Calculated properties

LiMgCuAl intermetallic (No. 119), (116)-oriented surface by r²SCAN => E_surf 0.98 J/m2
W3NiGa2C (tungsten nickel gallium carbide) (No. 227), (331)-oriented surface, non-spin-polarized by GGA-PBEsol => E_surf 2.56 J/m2
Lu2NiSn6 intermetallic (No. 65), (010)-oriented surface, non-spin-polarized by r²SCAN => E_surf 0.87 J/m2
Sc3InO6 (Pcca), (110) surface by r²SCAN => E_surf 1.42 J/m2
As2 Hf1 O12 Sc2 Si1(110) slab (No. 74) by r²SCAN => E_surf 1.08 J/m2
MoRe16OsAs42 (molybdenum rhenium osmium arsenide) (No. 8), (201)-oriented surface by r²SCAN+rVV10 => E_surf 1.33 J/m2
C2 Mg1 N3 Ti4(010) slab (No. 71) by r²SCAN => E_surf 1.46 J/m2
Sr4CeO6 (strontium cerium oxide) (No. 167), (01-12)-oriented surface by r²SCAN => E_surf 0.84 J/m2
Ta4PtZn2 intermetallic (No. 180), (11-20)-oriented surface by r²SCAN => E_surf 2.49 J/m2
Ba1 In1 N1 O1 Sc3(001) slab (No. 129) by r²SCAN => E_surf 0.22 J/m2
pyrite-type PtBi2 (Pa-3), (100) surface by r²SCAN+rVV10 => E_surf 0.81 J/m2
Ti3W2B4C4 (R-3m), (0001) surface by GGA-PBEsol => E_surf 1.10 J/m2
Ga3 Ge2 In1 S2(102) slab (No. 17) by r²SCAN => E_surf 0.65 J/m2
thallium metaniobate(210) slab (No. 99) by r²SCAN => E_surf 0.59 J/m2
B3 Ca1 N1(201) slab (No. 127) by r²SCAN => E_surf 1.25 J/m2
Bi1 Li2 Mg1 Se4 Tl1(10-17) slab (No. 160) by r²SCAN => E_surf 0.34 J/m2
PdTi15Sn4O40 (palladium titanium tin oxide) (No. 2), (011)-oriented surface by r²SCAN => E_surf 1.10 J/m2
Cu2SnTe3 (Imm2), (010) surface by r²SCAN+rVV10 => E_surf 0.44 J/m2
Cu3Be8Zn intermetallic (No. 160), (0001)-oriented surface by r²SCAN => E_surf 2.12 J/m2
Ti6Ru7Be intermetallic (No. 148), (3-2-12)-oriented surface by r²SCAN => E_surf 2.76 J/m2
NaSr7Ge8O24 (Pm-3m), (211) surface by r²SCAN => E_surf 1.07 J/m2
As3 Br2 Cl1 Zn6(103) slab (No. 24) by r²SCAN => E_surf 0.31 J/m2
Hf4TiN5 (hafnium titanium nitride) (No. 87), (001)-oriented surface by r²SCAN => E_surf 1.62 J/m2
Sr5CuO3(O2)3 (P2/c), (11-2) surface by r²SCAN+U+rVV10 => E_surf 0.90 J/m2
Pt3Ti2Ta2O12 (platinum titanium tantalum oxide) (No. 201), (210)-oriented surface by r²SCAN (remark: may be polar) => E_surf 1.02 J/m2
Ge1 Li8 O6(10-12) slab (No. 185) by r²SCAN => E_surf 1.04 J/m2
As1 Cs1 Si1 Te1(111) slab (No. 215) by r²SCAN => E_surf 0.15 J/m2
Be4 K3 Na3 P6 Zn2(001) slab (No. 12) by r²SCAN => E_surf 0.60 J/m2
LaGaN (P4/nmm), (110) surface by DFT-LDA => E_surf 0.69 J/m2
WFeSi (tungsten iron silicide) (No. 216), (331)-oriented surface, non-spin-polarized by r²SCAN (remark: may be polar) => E_surf 3.26 J/m2
ZnGa2SnN4 (zinc gallium tin nitride) (No. 31), (110)-oriented surface by r²SCAN => E_surf 1.55 J/m2
ZrNi3Zn9 intermetallic (No. 12), (001)-oriented surface, non-spin-polarized by r²SCAN => E_surf 1.39 J/m2